[HSE06 ΔSCF on r²SCAN geometries] hexagonal La2O3 (space group P-3m1), Sn on La's site, charge -1, atom: O with 1 Sn at 2.19 Å and 3 La at 2.39 Å, 2.2 Å from the defect (remark: such values missed their lab check): O 1s binding energy shift with respect to the corresponding site in the pristine bulk = 0.07 eV, ΔE_B(O 1s) relative to the perfect-crystal O site average = 0.20 eV
[r²SCAN+rVV10//rev-vdW-DF2] bond scission of adsorbed CH3C(C)CHCCH3 that gives CH3C(C)CHCCH2* and H* on ruthenium (0001) (remark: the same calculation in rev-vdW-DF2 missed its lab check): forward activation barrier from the adsorbed reactant = 0.37 eV
[DFT-PBEsol] H-terminated Si(110) (apart from the reaction site), band of the bend of SiH bonded to three Si (mixed with the rock of BH2 bonded to Si; 7 modes per cell) at the reacting site after the step BH3(g) → BH2* + H* (at two bonded surface atoms (bare Si and bare Si)), cell covering 1.3 square nanometres (remark: not checked against measurements; the product may have lower forms; rough, from few k-points): in-plane IR intensity per cell (x + y) = 1700 km/mol
[DFT (r2SCAN)] zircon-type hafnium(IV) silicate, H interstitial, charge -1, C2h symmetry, local vibrational mode: the highest of 2 (remark: rough, as the stretch pulls hard on its neighbours): deuterium isotopic shift Δν in the harmonic approximation (D substituted for the defect H) = -622.2 cm^-1, ν(H)/ν(D) (harmonic, H → D at the defect) = 1.394
[r²SCAN+rVV10 on rev-vdW-DF2 geometries] Cu(111) (clean surface), ordered monolayer of the carboxylic acid C12H24O2 (R-COOH → RCOO* + ½ H2, R = undecyl), 2-molecule cell, 5.21 molecules/nm² (remark: not checked against measurements): ΔE_rxn per molecule (vs uncoated surface + gas, negative if favourable) = -1.70 eV, work function Φ of the uncoated substrate = 4.95 eV
[DFT (r2SCAN)] tetragonal copper dialuminide (CuAl2) (space group I4/mcm, no. 140), freestanding 1-nm-diameter nanowire oriented along the [100] direction, 33 atoms per unit cell, composition Al22Cu11, T = 300 K, transport along the wire axis (remark: not checked against measurements; partly reconstructed from the ideal cut): ballistic conductance G with a rigid -0.2 eV shift of the Fermi level = 5.90 G₀, ballistic conductance G with a rigid -0.1 eV shift of the Fermi level = 5.34 G₀, ballistic conductance G with a rigid +0.1 eV shift of the Fermi level = 4.14 G₀, ballistic conductance G with a rigid +0.2 eV shift of the Fermi level = 3.49 G₀
[DFT-PBEsol] C (space group Fd-3m), Fe migration by the interstitial mechanism, path: the lowest for long-range travel, charge 0 (remark: a rival form or path lies close; the same calculation in r2SCAN missed its lab check): minimum eigenvalue of ΔP_ij = P_ij(saddle) − ⟨P_ij(ground state)⟩, averaged over orientations, P being the elastic dipole tensor (positive for expansion) = -21.6 eV, second-largest eigenvalue of the migration dipole tensor P_sad − ⟨P_gs⟩, ground state averaged over its orientations, positive sign for dilation = 17.4 eV, largest principal value of the saddle-point elastic dipole tensor relative to the orientationally averaged ground-state dipole tensor (positive for lattice expansion) = 17.4 eV
[PBEsol ΔSCF on r²SCAN+rVV10 geometries] bare RuAl(110) surface, surface Al atom (bonded to 6 Ru and 2 Al, and to N and Ta of the adsorbate; 0.2 Å above the adsorbate-free surface's top heavy atom) beside reacted Ta(NMe2)5 (split into C8H24N4Ta (on Al and Ru), C2H5N (on Al and Ru) and H (on Ru)), at a coverage of 1.00/nm² (remark: its lab check passed, but had no case like this; other products may be lower): Al 2p3/2 BE shift from the substrate signal = 0.89 eV
[r²SCAN on HSE06 geometries] magnesium monoxide (MgO), missing Mg atom, 0 charge state, total spin 1, point group close to D_4h (remark: HSE06, which gave the structure, may spread the hole too far): combined contribution of all magnesium atoms to the net spin magnetisation = -0.04 electrons, combined contribution of all oxygen atoms to the net spin magnetisation = 2.04 electrons
[hybrid DFT (HSE06)] tetragonal CaRu2P2 (space group I4/mmm, no. 139), r2SCAN-optimized geometry: ballistic-limit conductance per cross-sectional area, current crossing the (001) plane = 0.469 ×10¹⁵ S/m², ballistic-limit conductance per cross-sectional area, current crossing the (100) plane = 0.370 ×10¹⁵ S/m², ballistic-limit conductance per cross-sectional area, current crossing the (110) plane = 0.351 ×10¹⁵ S/m², ballistic-limit conductance per cross-sectional area, current crossing the (101) plane = 0.384 ×10¹⁵ S/m², ballistic-limit conductance per cross-sectional area, current crossing the (111) plane = 0.362 ×10¹⁵ S/m²
[HSE06 ΔSCF] amorphous Al2O3 film on amorphous InGaZn4O7, O atom (bonded to 2 Al at 1.84 to 1.85 Å and 1 In at 2.13 Å; 3.7 Å from the defect's centre; 1.6 Å into the amorphous Al2O3 from the interface) at an O vacancy with added 2 H (charge +4; 0.3 Å into the amorphous InGaZn4O7 from the interface) in a stack (remark: atoms' shifts narrowly missed their lab check; one small model of the interface; includes a wider rearrangement of the stack; atoms move off their sites; the passivant doesn't stay bonded at the defect): O 1s binding energy shift with respect to the same atom without the defect = 1.02 eV
[DFT (r2SCAN)] amorphous In-Ga oxide (In:Ga = 2:1), In atom (with a share of the trapped electrons; neighbours O at 2.15, 2.23, 2.24, 2.27 and 2.31 Å; nearest metal In at 2.79 Å; 1.99 Å from the defect) at an O vacancy (charge 0; the missing O was bonded to 3 In and 1 Ga; nearest metals In at 1.7 Å, In at 2.0 Å, Ga at 2.2 Å, In at 2.7 Å and Ga at 3.3 Å) (remark: a learned potential made the glass; includes a lasting rearrangement of the glass): s-electron gain inside the atomic sphere vs. the same atom with no defect = 0.10
[r²SCAN+rVV10] m-Hf0.5Zr0.5O2 (111) slab in vacuum (P21/c, 5 cation layers), alternating Hf and Zr planes, 3 NH3 adsorbed per 49 Å² cell on each surface (remark: not checked against measurements; sensitive to the arrangement of H): mean bond length of oxygen with 4 cation neighbours on the face of lower vacuum level E_vac = 2.20 Å, ⟨q_Bader⟩ of O bound to 4 cations at the lower-E_vac surface = -1.35 e
[transition-state theory on optB88-vdW//r²SCAN+rVV10] bare TiN(100), reaction [C2H3O2]* + Ru(chd)(CO)3 → [C2H3O2]Ru(chd)(CO)2* + CO (Ru(chd)(CO)3 = tricarbonyl(1,3-cyclohexadiene)ruthenium) at a full inhibitor layer of acetic acid (bound by AcOH → C2H3O2* + ½ H2; 5.6 per nm²), less one molecule per cell,, 1.78 nm² cell, gas at 10 Pa (remark: not checked against measurements; from a constrained structure, not a true saddle; its electronic state is in doubt; the final products' energy is unknown; with estimated vibrations): log10 of the site-normalised net rate (s⁻¹) at 150 °C, parallel reactions not considered = -27.7, log10 of the site-normalised net rate (s⁻¹) at 250 °C, parallel reactions not considered = -21.9, log10 of the site-normalised net rate (s⁻¹) at 350 °C, parallel reactions not considered = -18.8
[ωB97M-V/C-PCM//B3LYP-D4 with no outer waters and a literature proton hydration energy] [WO(OH)4(H2O)]⁻ = [WO(OH)5]²⁻ + H⁺ (aqueous) (remark: the same calculation in ωB97M-V/SMD missed its lab check): −log₁₀ K_a (T = 25 °C) = 19.3
[RPBE on r²SCAN geometries] amorphous Ti47N33O20 with one Ti atom replaced by Si, site average (remark: not checked against measurements; a learned potential made the glass; some hops differ from the host atom's; sites were chosen for an easy hop of the host's atom): solute–vacancy binding energy for an adjacent Ti vacancy (positive = attraction) = 0.63 eV, ΔQ relative to Ti self-diffusion (ΔE_m − E_b, vacancy mechanism, E_b > 0 for attraction) = -0.78 eV
[r²SCAN + transition-state theory] H_i in amorphous InGaZnO4 with a low mass density of 4.75 g/cm³, sample-averaged (remark: a learned potential made the glass; the activation energy is too high, to judge by measurements): log₁₀(D / cm² s⁻¹) in charge state +1 at 100 °C = -21.0, log₁₀(D / cm² s⁻¹) in charge state +1 at 200 °C = -16.9, log₁₀(D / cm² s⁻¹) in charge state +1 at 300 °C = -14.2, log₁₀(D / cm² s⁻¹) in charge state +1 at 400 °C = -12.3
[harmonic transition-state theory on rev-vdW-DF2] dissociation of star-shaped C4* into CCC* and C* on Si-terminated CoSi2(111), star-C4: three bare carbon atoms around a fourth (remark: this method missed its lab check on barriers; the surface itself rearranges; a lower minimum than the products' lies just after the saddle): lg(k_rev/s⁻¹) at 300 °C, site-normalised, unit coverages = 3.7
[hybrid DFT (HSE06)] alpha-quartz silicon(IV) oxide, Zr incorporated on the Si sublattice adjacent to a native O interstitial, charge +2, spin 1, about C1 symmetry, nucleus: O with 1 Si at 1.62 Å and 1 Zr at 1.94 Å, 2.62 Å from the atom with the most spin: p-orbital spin population in the atom's PAW sphere = 0.021 electrons
[RPA@r²SCAN on r²SCAN+rVV10 geometries] w-ZnO, ε = -1% (biaxial), (0001) film, collective wurtzite-to-wurtzite inversion via the layered-hexagonal geometry (remark: not checked against measurements): barrier height for polarization switching = 342.1 meV per formula unit
[DFT (r2SCAN)] wurtzite AlN alloyed with B at 12.5% of the cation sites, zero stress, one Al42B6N48 special quasirandom structure (SQS), single-domain (remark: not checked against measurements): piezoelectric coefficient e33 = 1.23 C/m², piezoelectric coefficient e31 = -0.46 C/m², piezoelectric coefficient e15 = -0.15 C/m², e31,f = -0.81 C/m²
[rev-vdW-DF2] adsorbed cyclo-CH2CH2CH2CH2CH2 on hexagonal MoSi2(10-11) with Si termination: longest C–C bond in the adsorbed species = 1.55 Å
[HSE06 + Boltzmann transport with a constant mean free path] cubic In3S4 (space group Fd-3m, no. 227), r2SCAN-optimized geometry (remark: the same calculation in r2SCAN missed its lab check): apparent carrier concentration from the magnitude of the mean Hall coefficient at 295 K = 0.698 ×10²² cm⁻³, Hall mobility per nanometre of carrier mean free path (T = 295 K) = 3.74 cm²/(V s)
[a collision-limit estimate on CCSD(T)//PBE0-D3(BJ)] gas-phase reaction Ru(Me-amd)2(CO)2 → Ru(Me-amd)2(CO) + CO, Me-amd: N,N'-dimethylacetamidinato (remark: not checked against measurements): upper-bound log10 k(p→∞) at 200 °C, with k in s⁻¹ = -0.5, upper-bound log10 k(p→∞) at 300 °C, with k in s⁻¹ = 2.8, upper-bound log10 k(p→∞) at 400 °C, with k in s⁻¹ = 5.2
[DFT (r2SCAN)] Hf0.5Zr0.5O2 in the tetragonal P42/nmc phase with 12.5% yttrium and 12.5% tantalum substitution on the cation sublattice, 0 GPa, Hf12Zr12Y4Ta4O64 quasirandom supercell, single configuration (remark: the same calculation in r2SCAN+rVV10 missed its lab check): total energy difference with respect to the polar Pca2_1 polymorph = 4.6 meV per formula unit
[LDA on r²SCAN+rVV10 geometries] (100)-oriented freestanding β-Ga2O3 (C2/m) film 6 cation layers thick, Miller indices referred to a 12.2 × 3.0 × 5.8 Å cell, under -2% biaxial strain, clean surfaces (remark: not checked against measurements): surface energy γ (mean of both faces, relative to the equally strained crystal) = 0.70 J/m², energy relative to the bulk β (C2/m) phase without strain = 126.8 meV per cation, energy of the equally strained crystal that it was cut from relative to the bulk β (C2/m) phase without strain = 3.1 meV per cation, abs. face-to-face vacuum-level offset = 0.00 eV
[r²SCAN+rVV10] ZrO2 in the tetragonal P42/nmc phase with 6.25% aluminum and 6.25% tantalum substitution on the cation sublattice, 0 GPa, Zr28Al2Ta2O64 quasirandom supercell, single configuration (remark: this method missed its lab check; the tetragonal cell is distorted, and is tetragonal only on average; the cell is held, and may deform if free; functionals disagree widely): mean static dielectric constant at fixed strain = 50.5, smallest eigenvalue of the static ε_r tensor at zero strain change = 18.0, intermediate principal low-frequency dielectric constant at constant strain, ionic plus electronic = 48.6, largest eigenvalue of the static dielectric tensor at fixed strain = 84.8
[DLPNO-CCSD(T)/CBS//B3LYP-D4 plus ωB97M-V/SMD solvation] the aqueous oxidation of the Si-Ge bond of Si(GeH3)(OH)2-GeH3 (a cluster model of SiGe) by H2O2, 3 further explicit waters, etchant at 1 mol/L, multistep oxidation (remark: this method missed its lab check; ωB97M-V's barriers for Ge and SiGe are far above those from measured etch rates): activation free energy at 25 °C (largest rise from the reactants or any earlier minimum) = 97.4 kJ/mol, log₁₀(k_TST/s⁻¹) per bond (25 °C, [etchant] = 1 M) = -4.3
[r²SCAN+rVV10] monoclinic (P21/c) ZrO2 with La on 3.12% of the cation sites and Cl on 1.56% of the anion sites, stress-free, one quasi-random Zr31LaO63Cl cell: monoclinic angle β = 98.9 °, volume per cation = 35.49 Å³
[DFT (r2SCAN)] C at the Σ5 (310)[001] symmetric tilt boundary in body-centred cubic Mo, interstitial solute, areal density 1.27 nm⁻²: closest C-Mo approach = 2.21 Å, Bader charge of the C solute = -1.52 e, expansion normal to the boundary relative to the clean boundary = 0.04 Å
[ωB97M-V//ωB97X-D3(BJ)] electron-attachment-induced cleavage of vapor-phase CH2(SiH3)2 into neutral SiH3CH2SiH2 and the atomic hydrogen anion, parent molecule: 1,3-disilapropane (remark: not checked against measurements): 0 K thermochemical threshold energy = 3.16 eV
[DFT (r2SCAN)] tetragonal rutile tin(IV) oxide, In incorporated on the Sn sublattice, defect charge of -1 (remark: such values missed their lab check, which had only other elements): initial-state Sn 3d BE shift vs. the perfect crystal (avg. of 2 atoms, 3.2 Å from defect center) = -0.52 eV, initial-state Sn 3d BE shift vs. the perfect crystal (avg. of 3 atoms, 3.7 Å from defect center) = -0.37 eV